Task: estimate the PET-OMat-S (machine-learned potential) result for Sn₂CuCoTa₂ (P3m1).
Answer: shear modulus (Hill average) 51.10 GPa, Young's modulus (Hill average) 135.7 GPa, elastic constant C11 220.2 GPa, elastic constant C12 126.9 GPa, elastic constant C13 98.31 GPa and elastic constant C33 140.8 GPa

Q: What does optB86b-vdW give for Ni₃PtGe₄ (Pm) ((100) plane strained biaxially by +0.75%)?
A: The density of states within about 0.2 eV of the Fermi level is 0.330 states/eV per atom.

Q: What does BLYP give for Zr₃Te₂S (R32)?
A: The lowest optical phonon at the zone centre (negative if imaginary) is 105.1 cm⁻¹.

Task: estimate the DFT-PBEsol result for Bi₇Cs₃Se₁₂ (Cm) (uniaxially strained by +2% along [100]).
Answer: hole mass (harmonic mean over directions) 0.317 m_e, energy relative to the unstrained cell 1.288 meV/atom and uniaxial stress, positive in tension 0.628 GPa

Q: What does DFT-PBEsol give for ZnRe₂ (I4/mmm) (in the unit cell of Re₂Al) (remark: without LO-TO splitting)?
A: The top optical phonon is 226 cm-1.

Q: What does DFT-PBEsol give for BaPbHf2O6 (P4/mmm)?
A: The calculated band gap is 3.4 eV.

Task: estimate the LAK result for Ti2Ru4NiAl3 (P4mm) (remark: doubtful: it includes the strain energy of another functional's geometry).
Answer: energy of formation -0.8 eV/atom

Q: What does DFT-PBE give for SnGeSiO₆ (P2)?
A: The mean electron mass is 0.49 m_e.

Q: What does DFT-PBE give for GeCTe₄ (C2) (2 GPa)?
A: The calculated band gap is 0.0 eV.

Task: estimate the DFT-r2SCAN result for SnHfBaSrO₆ (P4/mmm).
Answer: energy of formation -3.1 eV/atom

Task: estimate the DFT-PBE result for YNi2B2C (I4/mmm) (remark: doubtful: it includes the strain energy of another functional's geometry).
Answer: energy of formation -0.5 eV/atom

Q: What does SevenNet-0 (machine-learned potential) give for ordered K₁.₅Li₀.₅CrO₄ (P3̄m1)?
A: The volume is 16 Å³/atom.

Q: What does PET-OMat-S (machine-learned potential) give for Ta2Nb2VC5 (Imm2) (remark: without LO-TO splitting)?
A: The top optical phonon is 665 cm-1.

Task: estimate the DFT-PBE result for Ca₅As₃H (P6₃/mcm) ((0001) plane strained biaxially by -1%).
Answer: mean electron mass 0.82 m_e

Task: estimate the SevenNet-l3i5 (machine-learned potential) result for Pb3SnSTe3 (P4/mmm).
Answer: energy of formation -0.4 eV/atom

Task: estimate the PBE+U result for Mn2Cu5O6 (P-31m).
Answer: net moment 0.5 μB/atom

Q: What does DFT-PBE give for tetragonal IrV ((001) plane strained biaxially by +0.75%)?
A: The density of states within about 0.2 eV of the Fermi level is 1.124 states/eV per atom, the mean Fermi velocity is 4.135 10⁵ m/s, the energy relative to the unstrained cell is 1.935 meV/atom and the mean in-plane stress, positive in tension is 2.457 GPa.

Task: estimate the DFT (LDA) result for InZnScO₄ (R3m) (+4.5% shear, axes [0001] and [112̄0]).
Answer: energy relative to the unstrained cell 4.159 meV/atom and shear stress 2.408 GPa

Q: What does DFT-r2SCAN give for Cd2SSe (P3m1)?
A: The energy relative to the Cm order is 1.653 meV/atom.

Task: estimate the WC result for spinel Sn3N4 (Fd-3m).
Answer: calculated band gap 0.3 eV
When it is measured, the band gap is 1.55 eV (γ, spinel).

Task: estimate the PBE0 result for ordered Hf₀.₂₅Zr₀.₅Ti₀.₂₅O₂ (P2) (P2 ordering, 25% unlike pairs) (remark: doubtful: it includes the strain energy of another functional's geometry).
Answer: energy relative to the C222 order with 100% unlike pairs 0.310 meV/atom

Q: What does DFT (LDA) give for ordered HgS₀.₅Se₀.₅ (Cm) (remark: doubtful: it includes the strain energy of another functional's geometry)?
A: The energy of formation is -0.2 eV/atom.

Q: What does MACE-MPA-0 (machine-learned potential) give for NbZrPb₂O₆ (P4/mmm) (remark: without LO-TO splitting)?
A: The top optical phonon is 615 cm-1.

Task: estimate the PET-OMat-S+D3(BJ) (machine-learned potential) result for ordered Mg₀.₂₅Zn₀.₇₅O (P3m1) (+2% biaxial (0001) strain at constant perpendicular cell length).
Answer: energy relative to the unstrained cell 8.596 meV/atom and mean in-plane stress, positive in tension 5.541 GPa